Simulation summary

We ran r²SCAN on O at the 22° (10 $\bar{9}$ $\bar{1}$ 7)/(5 $\bar{1}$1 6 7) asymmetric GB in hcp Ru (minimum-energy arrangement found, solute density 1.69 atoms nm⁻²) (remark: the solute changed the boundary's structure) and found that its shortest oxygen-ruthenium distance is 1.93 angstrom, its mean QTAIM charge of the O solute atoms is -0.96 e and its average Voronoi volume per O solute atom is 12.1 Å³.